DFT results

triclinic perovskite BiNiO$_3$, ($\bar{1}$12) slab, terminated by half a layer of O over half a layer of O, 2 O and O, from the bulk band edges | r2SCAN+U | electron affinity (EA) 5.00 eV
K$_2$Mo$_2$O$_7$ (space group P$\bar{1}$), (001) slab, terminated by O over K, from the bulk band edges | DFT-r2SCAN | electron affinity (EA) 2.89 eV